DFT results

Calculations on K5AuO2Se in P4/mmm, #123 with DFT-HSE06 yield a V/N of 28.6 Å3/atom.
Calculations on AuIn in P63/mmc with DFT-PBEsol yield an electron-phonon resistivity at 300 K of 11.0 micro-ohm cm.
Calculations on ScAlB2N4 in Pm, #6 with DFT-r2SCAN yield an electron effective mass of 1.90 mₑ.
Calculations on Zr3S3Se2Te in Cm, #8 (-1.5% isotropic strain within the (001) plane) with r2SCAN+D3(BJ) yield a DOS within ~0.2 eV of E_F of 0.084 states/eV per atom, an energy relative to the unstrained structure of 5.130 meV atom⁻¹ and a mean biaxial stress (tension positive) of -2.093 GPa.